DFT results

Compound & Space group & System & experimental value & Method & Remark & Result \\
\hline
AgReO4 & I41/a & (001) surface, 8.7 Å film & - & SevenNet-0+D3(BJ) (machine-learned potential) & - & surface energy 0.4 J/m2 \\
2H-WTe$_{2}$ & - & - & - & SCAN & - & hole mass (harmonic mean over directions) 0.439 m_e \\
CuCaP & P6$_{3}$/mmc & neutral missing Ca atom, vs. pure elements, 24 atoms/cell & - & LDA & - & formation energy 3.8 eV \\
cubic CdRbCl$_{3}$ & Pm$\bar{3}$m & - & - & RPBE & - & theoretical band gap 1.9 eV \\
ordered K$_{0.5}$Li$_{0.5}$NbO$_{3}$ & R3 & - & - & PBEsol & doubtful & formation energy -2.6 eV/atom \\
ordered Sc$_{0.75}$In$_{0.25}$N (010) & C2/m & film 8.1 angstroms in thickness & - & optB88-vdW & doubtful: it includes the strain energy of another functional's geometry & surface energy 2.7 J/m2 \\
rutile HfO$_{2}$ (100) & - & film 9.6 angstroms in thickness & bulk HfO2 (phase not stated): band gap 5.68 eV (approximate value) & PBEsol & - & theoretical band gap 4.2 eV \\
ordered Hf$_{0.5}$Zr$_{0.5}$C (11$\bar{2}$0) & P$\bar{6}$m2 & film 6.7 angstroms in thickness & - & PBEsol & - & surface energy 3.4 J/m2 \\
Co$_{2}$MoTi$_{3}$ & Fmm2 & - & - & PET-OMat-S (machine-learned potential) & - & formation energy -0.2 eV/atom \\
rhombohedral Bi2Se3 & R-3m & sheet, 1 layer & - & HSE06@PBE & - & electron affinity 4.8 eV \\
AlSc$_{5}$N$_{6}$ (100) & C2/m & film 6.7 angstroms in thickness & - & PBE & - & surface energy 1.1 J/m2 \\
CdZnCl4 & P2/m & - & - & PBE & - & mean electronic relative permittivity 3.502 \\
BiMgSbO$_{6}$ & P4$_{2}$nm & - & - & r2SCAN & - & bulk modulus 162 GPa \\
Sc3AlN4 & R-3m & - & - & MACE-MPA-0 (machine-learned potential) & - & formation energy -1.7 eV/atom \\
ZrNi5 & F-43m & neutral Zr-on-Ni antisite (16-fold site), 24-atom cell & - & PBE & - & density of states within about 0.4 eV of the Fermi level 0.914 states/eV per atom \\
Al$_{5}$V$_{2}$ & P4/mbm & - & - & PBE & doubtful: it includes the strain energy of another functional's geometry & formation energy -0.2 eV/atom \\
CdZn5O6 & P3m1 & - & - & HSEsol & - & theoretical widest gap near the Fermi level 1.558 eV; theoretical gap between filled and empty levels 1.558 eV \\
MoTiS$_{2}$Se$_{2}$ & P3m1 & substitutional As impurity at the Se site (next to 3 Ti), 1 in every 8 substituted & - & GFN1-xTB (tight binding) & doubtful: it relaxed to a cell whose proportions differ from the given one's by over 8% & density of states within about 0.4 eV of the Fermi level 0.507 states/eV per atom \\
epsilon-FeSi-type NiSi (001) & - & film 11.2 angstroms in thickness & NiSi (Pnma): work function 4.82 eV & LDA & - & work function 4.8 eV \\
Al$_{4}$InLu$_{3}$O$_{12}$ & R3 & - & - & r2SCAN & - & mean electron effective mass 0.49 m_e \\
Na2CoAlO4 & C2/m & neutral Co vacancy, 32-atom cell, from the pure elements & - & PBEsol & - & formation energy 4.0 eV \\
Sn$_{8}$AuPd (010) & C222 & film 11.5 angstroms in thickness & - & MACE-MPA-0 (machine-learned potential) & - & surface energy 0.3 J/m2 \\
Ta4NbVN6 & P-6 & - & - & optB88-vdW & - & density of states within about 0.4 eV of the Fermi level 0.199 states/eV per atom \\
ordered In$_{0.5}$Al$_{0.5}$P$_{0.5}$As$_{0.5}$ & R3m & substitutional Ge impurity at the As site, 1 in every 7 substituted & - & LDA & - & substitution energy 1.7 eV \\